Formula & Theory & Remark & Result \\
\hline
cleavage of adsorbed SiF2CH3 into adsorbed SiFCH3 and one F adatom on the Si-terminated (021) face of TiSi2 in the C49 structure (lattice constants ordered a < c < b) & rev-vdW-DF2 & - & breaking Si-F bond distance at the TS 2.02 Å; magnitude of the imaginary frequency at the transition state in the rigid-slab approximation 107 1/cm; net QTAIM charge on the adsorbate in the transition state -0.67 e; change in forward activation energy on including zero-point energy -0.04 eV \\
SiClF3* dissociation to SiClF2* + F* on Ni-terminated δ-Ni2Si(100) (cell axes ordered b < a < c) & rev-vdW-DF2 & DFT didn't follow the whole path & breaking Si-F bond distance at the TS 1.78 Å; magnitude of the imaginary frequency at the transition state in the rigid-slab approximation 86 1/cm; net QTAIM charge on the adsorbate in the transition state -0.51 e; change in forward activation energy on including zero-point energy -0.05 eV \\
SiFN(CH3)2* dissociation to SiN(CH3)2* + F* on Si-terminated RhSi(011), a MnP-type structure indexed with b < a < c & rev-vdW-DF2 & - & breaking Si-F bond distance at the TS 2.06 Å; magnitude of the imaginary frequency at the transition state in the rigid-slab approximation 103 1/cm; net QTAIM charge on the adsorbate in the transition state 0.12 e; change in forward activation energy on including zero-point energy -0.05 eV \\
*SiHF3 → *SiHF2 + *F on Mo3Si(110) (Si-terminated) & rev-vdW-DF2 & - & breaking Si-F bond distance at the TS 2.63 Å; magnitude of the imaginary frequency at the transition state in the rigid-slab approximation 54 1/cm; net QTAIM charge on the adsorbate in the transition state -1.03 e; change in forward activation energy on including zero-point energy -0.04 eV \\
dissociation of adsorbed SiFN(CH3)2 into adsorbed SiN(CH3)2 and adsorbed F on the Ru/Si-terminated (110) surface of CsCl-type RuSi & rev-vdW-DF2 & - & breaking Si-F bond distance at the TS 2.07 Å; magnitude of the imaginary frequency at the transition state in the rigid-slab approximation 100 1/cm; net QTAIM charge on the adsorbate in the transition state -0.08 e; change in forward activation energy on including zero-point energy -0.05 eV \\
*SiFN(CH3)2 → *SiN(CH3)2 + *F on NiSi2(111) (Si-terminated) & rev-vdW-DF2 & - & breaking Si-F bond distance at the TS 1.95 Å; magnitude of the imaginary frequency at the transition state in the rigid-slab approximation 219 1/cm; net QTAIM charge on the adsorbate in the transition state -0.36 e; change in forward activation energy on including zero-point energy -0.06 eV \\
bond scission of adsorbed SiFCH₃ that gives SiCH₃* and F* on iridium (111) & rev-vdW-DF2 & - & breaking Si-F bond distance at the TS 2.45 Å; magnitude of the imaginary frequency at the transition state in the rigid-slab approximation 181 1/cm; net QTAIM charge on the adsorbate in the transition state 0.69 e; change in forward activation energy on including zero-point energy -0.03 eV \\
the reaction SiF2CH3* → SiFCH3* + F* on Si-terminated CoSi2(111) & rev-vdW-DF2 & - & breaking Si-F bond distance at the TS 2.39 Å; magnitude of the imaginary frequency at the transition state in the rigid-slab approximation 97 1/cm; net QTAIM charge on the adsorbate in the transition state -0.48 e; change in forward activation energy on including zero-point energy -0.02 eV \\
the reaction SiFN(CH3)2* → SiN(CH3)2* + F* on Si-terminated NbSi2(10-12) & rev-vdW-DF2 & - & breaking Si-F bond distance at the TS 1.80 Å; magnitude of the imaginary frequency at the transition state in the rigid-slab approximation 107 1/cm; net QTAIM charge on the adsorbate in the transition state -0.46 e; change in forward activation energy on including zero-point energy -0.06 eV \\
surface reaction SiF3_ads → SiF2_ads + F_ads on single-crystal Mo(110) & rev-vdW-DF2 & - & breaking Si-F bond distance at the TS 2.38 Å; magnitude of the imaginary frequency at the transition state in the rigid-slab approximation 102 1/cm; net QTAIM charge on the adsorbate in the transition state -0.90 e; change in forward activation energy on including zero-point energy -0.03 eV \\
the reaction SiF3* → SiF2* + F* on Si-terminated TaSi2(10-12) & rev-vdW-DF2 & - & breaking Si-F bond distance at the TS 2.25 Å; magnitude of the imaginary frequency at the transition state in the rigid-slab approximation 43 1/cm; net QTAIM charge on the adsorbate in the transition state -0.86 e; change in forward activation energy on including zero-point energy -0.03 eV \\
the reaction SiF3CH3* → SiF2CH3* + F* on Ru(0001) & rev-vdW-DF2 & DFT didn't follow the whole path & breaking Si-F bond distance at the TS 2.22 Å; magnitude of the imaginary frequency at the transition state in the rigid-slab approximation 124 1/cm; net QTAIM charge on the adsorbate in the transition state -0.64 e; change in forward activation energy on including zero-point energy -0.05 eV \\
surface decomposition of SiF3CH3* to SiF2CH3* + F* on the Si termination of tetragonal-phase MoSi2(112) & rev-vdW-DF2 & - & breaking Si-F bond distance at the TS 1.82 Å; magnitude of the imaginary frequency at the transition state in the rigid-slab approximation 153 1/cm; net QTAIM charge on the adsorbate in the transition state -0.42 e; change in forward activation energy on including zero-point energy -0.04 eV \\
the reaction SiF3* → SiF2* + F* on Si-terminated tetragonal WSi2(112) & rev-vdW-DF2 & the saddle has no imaginary mode on a rigid slab & breaking Si-F bond distance at the TS 1.70 Å; net QTAIM charge on the adsorbate in the transition state -0.42 e; change in forward activation energy on including zero-point energy -0.02 eV \\
elementary step SiF2I* → SiFI* + F* at the Ni/Si-terminated (111) surface of NiSi & rev-vdW-DF2 & - & breaking Si-F bond distance at the TS 2.15 Å; magnitude of the imaginary frequency at the transition state in the rigid-slab approximation 117 1/cm; net QTAIM charge on the adsorbate in the transition state -0.45 e; change in forward activation energy on including zero-point energy -0.02 eV \\